Calculated properties

InGaZnO4 (amorphous, quench rate = 3 K/ps), O atom (bonded to 2 Ga and 1 Zn; to 3 Ga without the defect; 2.70 Å from the defect) at an O vacancy (charge +2; the missing O was bonded to 1 In, 1 Ga and 2 Zn; nearest metals Zn at 2.1 Å, Zn at 2.3 Å, In at 2.5 Å, Zn at 3.0 Å and Ga at 3.1 Å) by r2SCAN (remark: such values missed their lab check; a learned potential made the glass; includes a lasting rearrangement of the glass) => ¹⁷O NMR quadrupolar coupling parameter C_Q 3.64 MHz, asymmetry parameter η of the electric field gradient tensor 0.71